Calculated properties

| Crystal | Space group | Method | Remark | Result |
|---|---|---|---|---|
| YTaAl4 | F-43m, #216 | GGA-PBEsol | without LO-TO splitting | highest Γ-point phonon frequency 480 cm-1 |
| Be4SeTe3 | P-4m2 | r²SCAN | - | lowest zone-center optical phonon frequency (negative if imaginary) 79.70 cm-1; average lattice thermal conductivity at room temperature 40.48 W m⁻¹ K⁻¹; in-plane (⊥ c) lattice thermal conductivity at room temperature 44.93 W m⁻¹ K⁻¹; κL along the c axis at room temperature 31.57 W m⁻¹ K⁻¹; orientation-averaged phonon thermal conductivity at room temperature for isotopically pure material 56.61 W m⁻¹ K⁻¹ |